Simulation summary

formula & space group & case & functional & result \\
\hline
orthorhombic TiMoAuAl & Pmmm, orthorhombic & neutral He$_{i}$, 32-site supercell & BEEF-vdW & near-Fermi-level density of states (DOS, window half-width ≈ 0.4 eV) 0.574 states/eV per atom \\
orthorhombic PtPd$_5$GeSi$_2$ & Amm2, orthorhombic & Cu$_{Pd}$ (site 3 of 3), 1 of 20 replaced & HSE12s & near-Fermi-level density of states (DOS, window half-width ≈ 0.4 eV) 0.143 states/eV per atom \\
Co6ZrSi4 & P-6m2 & neutral Si-on-Co antisite (12-fold site), 33-atom cell & r2SCAN+rVV10 & near-Fermi-level density of states (DOS, window half-width ≈ 0.4 eV) 0.568 states/eV per atom \\
PtNi3 & Cmmm & neutral Ni vacancy (site 2 of 3), 32-atom cell & DFT (PBEsol) & near-Fermi-level density of states (DOS, window half-width ≈ 0.4 eV) 1.511 states/eV per atom; spin polarization near E$_F$ -50.12 %; net spin magnetisation per cell 18.33 μB; largest on-site spin moment 0.736 μB \\